DFT results

PBEsol ΔSCF on r2SCAN+rVV10 geometries run on bare Si(100), with buckled dimers (p(2×2)), surface Si atom (bonded to 3 Si, and to Ta of the adsorbate; 0.3 Å below the adsorbate-free surface's top heavy atom) beside reacted TaCl5 (split into Cl4Ta (on Si) and Cl (on Si)), coverage 0.85 per nm² (remark: its lab check passed, but had no case like this; other products may be lower) finished: Si 2p3/2 BE (vs. E_vac of the adsorbate-free surface, one-point calibration to experiment) = 104.42 eV, Si 2p3/2 CLS relative to the substrate component = 0.08 eV